Q: What does HSE06 hybrid DFT give for In$_{2}$GaSb$_{3}$ (P3m1)?
A: The mean atomic volume is 32.9 Å3/atom.